First-principles data

Within HSE06 on r2SCAN geometries, an O atom (bonded to 1 In and 3 Zn; 2.99 Å from the defect) at interstitial H (charge +1; as a hydroxyl; nearest metals In at 2.5 Å, Zn at 2.5 Å, Zn at 2.5 Å, Zn at 2.7 Å and In at 2.8 Å) in amorphous In-Ga-Zn-O (In:Ga:Zn = 1:1:4) (remark: such values missed their lab check; a learned potential made the glass; includes a lasting rearrangement of the glass) is found to have a ¹⁷O NMR quadrupolar coupling parameter C_Q of -1.74 MHz.
Within ωB97X-D3(BJ), gaseous MoSCl3 (name: trichlorosulfidomolybdenum) is found to have a zero-point energy correction of 0.154 eV, a lowest harmonic frequency of 51 cm^-1 and a highest ν_harm of 632 cm^-1.
An O atom (bonded to 2 Ga and 1 Zn at 1.84 to 2.00 Å) in amorphous In-Ga-Zn-O (In:Ga:Zn = 1:3:2) (defect-free quenched configuration #3) was studied in HSE06 on r2SCAN geometries (remark: such values missed their lab check; a learned potential made the glass), where its ¹⁷O NMR quadrupolar coupling parameter C_Q equals 4.75 MHz.
(O2)_i in a-InZnO (In:Zn = 1:1) (at a site beside a void where it rests at charge 0 as a triplet O2 molecule, with O bonded to In at 2.39 Å, and O bonded to In at 2.64 Å, Fermi level at the conduction band minimum, against O2 gas) was studied in HSE06 hybrid DFT (remark: a learned potential made the glass; not checked against measurements, and a related check on crystals missed; without dispersion; one site in one model), where its E^f (q = 0) equals 1.67 eV, its E^f (q = -1) equals 1.05 eV and its E^f (q = -2) equals 0.67 eV.
[Co(C6H4N3)(H2O)5]2+ in water (octahedral, quintet, ligand bound by 1 ring N; ligand, in any protonation state: benzotriazole) was studied in B3LYP-D4/C-PCM with 12 explicit outer waters (remark: a ligand is largely a radical, so the oxidation state is only formal; a species' energy may be somewhat high, as it was relaxed in another filling of its open shell), where its avg. d(Co–N_ring) equals 2.118 angstrom, its mean Co–O(H2O) bond length equals 2.149 angstrom, its hydrogen-bond number N_HB (donor: solute, acceptor: outer waters) equals 9 and its no. of H-bonds accepted from outer H₂O equals 4.
HCl adsorbate on the clean (100) surface of nickel (adsorbed without dissociation, 1.04/nm²) was studied in r2SCAN+rVV10 (remark: at best metastable, as a reacted form is lower in r2SCAN+rVV10), where its net charge of the adsorbed species by Bader partitioning equals 0.03 e, its change in surface work function due to the adsorbate equals -0.49 eV and its absolute Hirshfeld spin moment of the adsorbate equals 0.00 Bohr magnetons.
Within HSE06 (partly with r2SCAN force constants) + T-matrix and Boltzmann transport, the point defect Ti_Si in diamond cubic silicon in Fd-3m, No. 227 (uncharged) (remark: the same calculation in r2SCAN missed its lab check; from a small supercell, whose images affect the defect strongly) is found to have a defect density threshold for 10% suppression of κ_ph at T = 300 K of 3.5e+18 per cm³ and a defect density threshold for 50% suppression of κ_ph at T = 300 K of 7.3e+19 per cm³.
Within r2SCAN+rVV10//rev-vdW-DF2, the reaction cyclo[CH2CH2CH2CH2CH2CH]* → cyclo[CH2CH2CH2CH2CHCH]* + H* on Al-terminated γ-TiAl(110) (remark: the same calculation in rev-vdW-DF2 missed its lab check; the slab's lower magnetic state isn't used) is found to have an activation barrier relative to the adsorbed reactant of 1.07 eV.